Computed values

compound	symmetry	case	method	result
MnFe3Al4	I4/mmm	(110) surface, slab: large	BEEF-vdW, on RPBE's structures	adsorption energy of COOH by BEEF-vdW -1.17 eV; adsorption energy of HCOO by BEEF-vdW -1.80 eV; adsorption energy of COOH less that of HCOO by BEEF-vdW 0.63 eV
CuGeAsTe	R3m	(0001) surface	BEEF-vdW, on RPBE's structures	adsorption energy of COOH by BEEF-vdW -0.15 eV; adsorption energy of COOH less that of HCOO by BEEF-vdW 0.58 eV; adsorption energy of HCOO by BEEF-vdW -0.72 eV
MnFe4Si3	Amm2	(100) surface	BEEF-vdW, on RPBE's structures	adsorption energy of COOH by BEEF-vdW -1.07 eV; adsorption energy of COOH less that of HCOO by BEEF-vdW 0.97 eV; adsorption energy of HCOO by BEEF-vdW -2.04 eV
Sr4Ag3In (001)	#25	-	BEEF-vdW, on RPBE's structures	adsorption energy of COOH by BEEF-vdW -1.58 eV; adsorption energy of COOH less that of HCOO by BEEF-vdW 1.78 eV; adsorption energy of HCOO by BEEF-vdW -3.36 eV